Compound; Case; Functional; Remark; ⁵⁵Mn quadrupole coupling constant CQ [MHz]; EFG asymmetry parameter η
GaN (gallium nitride); Mn–Zn defect pair (MnGa–ZnGa), charge +1, spin 1, about Cs symmetry, nucleus: Mn with 4 N at 1.75 to 1.83 Å, part of the defect and with the most spin; hybrid DFT (HSE06); not checked against measurements; 9.66; 0.51